We ran EAM (force field) on Al3NiPt2 (Ibam) and found that its highest Gamma-point phonon wavenumber of the calculated cell is 303.9 cm-1 and its ΔE relative to the P-4m2 configuration is -9.410 meV atom⁻¹.
When Cu4S (P-421c) is calculated with SevenNet-l3i5 (machine-learned potential) (remark: doubtful), the highest Gamma-point phonon wavenumber of the calculated cell is 261.8 cm-1.
When Cd2HgMg2S4Se (C2) (C2 order with 61% unlike pairs) is calculated with PET-OMAD-S (machine-learned potential), the highest Gamma-point phonon wavenumber of the calculated cell is 290.4 cm-1 and the ΔE relative to the Imm2 configuration is 4.047 meV atom⁻¹.
We ran CHGNet 0.3.0 (machine-learned potential) on WSiO4 (Pmmm) (Pmm2 ordered phase, 50% dissimilar pairs) and found that its highest Gamma-point phonon wavenumber of the calculated cell is 821.0 cm-1.
We ran SevenNet-l3i5 (machine-learned potential) on Pu2SOF2 (I222) and found that its highest Gamma-point phonon wavenumber of the calculated cell is 340.5 cm-1 and its energy measured from that of the P-4m2 ordering with an unlike-pair fraction of 33% is -105.2 meV atom⁻¹.
We ran PET-MAD-S 1.6 (machine-learned potential) on AuSnSb (P-43m) and found that its highest Gamma-point phonon wavenumber of the calculated cell is 137.4 cm-1 and its ΔE relative to the F-43m configuration is 9.106 meV atom⁻¹.
We ran SevenNet-0 (machine-learned potential) on InAg2SbSe4 (Cccm) and found that its highest Gamma-point phonon wavenumber of the calculated cell is 151.1 cm-1 and its ΔE relative to the I-4m2 configuration is -8.549 meV atom⁻¹.
We ran PET-OMat-S (machine-learned potential) on Mg3Fe2Ce (P6/mmm) and found that its highest Gamma-point phonon wavenumber of the calculated cell is 424.6 cm-1.
We ran SevenNet-l3i5 (machine-learned potential) on Sn2Hg2AsSb3 (Amm2) and found that its highest Gamma-point phonon wavenumber of the calculated cell is 202.7 cm-1 and its ΔE relative to the C2 configuration is 19.63 meV atom⁻¹.
When Al2YLaO6 (Pmma) (Pmma ordered phase, 67% dissimilar pairs) is calculated with MACE-MPA-0 (machine-learned potential), the highest Gamma-point phonon wavenumber of the calculated cell is 727.0 cm-1 and the ΔE relative to the Imm2 configuration is 8.078 meV atom⁻¹.
We ran PET-OMat-S (machine-learned potential) on Pb4SSeTe2 (Imma) (Imma order with 62% unlike pairs) and found that its highest Gamma-point phonon wavenumber of the calculated cell is 148.3 cm-1 and its ΔE relative to the Cmmm configuration is -8.928 meV atom⁻¹.
We ran PET-MAD-S 1.6 (machine-learned potential) on WSe3 (C2/m) (remark: doubtful) and found that its highest Gamma-point phonon wavenumber of the calculated cell is 305.0 cm-1.